| crystal | space group | case | functional | remark | result | observed |
|---|---|---|---|---|---|---|
| Hf3TaN4 | Pmm2 | neutral vacant tantalum site (VTa), simulation box of 32 atoms | r2SCAN+D3(BJ) | - | density of states within about 0.4 eV of the Fermi level 0.264 states/eV per atom | - |
| InAl3PAs3 | Pm | selenium-on-phosphorus substitution (SeP) (site 2 of 2), 1 out of 4 | r2SCAN | - | calculated widest gap near the Fermi level 1.567 eV; calculated gap between filled and empty levels 0.000 eV | - |
| ZrPd6Au2 | C2/m | - | HISS | - | calculated band gap 0.00 eV | - |
| CoAl3 | P63/mmc | - | PBEsol | - | formation energy -0.41 eV per atom | CoAl3 (phase not stated): formation enthalpy = -36.4 kcal/mol (298 K) |
| Sr2PdAg | P21/m | - | PBEsol | - | calculated band gap 0.00 eV | - |
| Fe2AgS3 | - | thin film exposing the (001) face, around 11 Å in thickness | LDA | doubtful | work function 5.34 eV | - |
| fergusonite LuNbO4 | C2/c | calcium-on-lutetium substitution (CaLu), 1 out of 4 | LDA | doubtful: it includes the strain energy of another functional's geometry | substitution energy 3.90 eV | - |
| PtCoO2 delafossite | - | silver-on-platinum substitution (AgPt), 1 out of 7 | HSE06 | doubtful: it includes the strain energy of another functional's geometry | substitution energy 1.15 eV | - |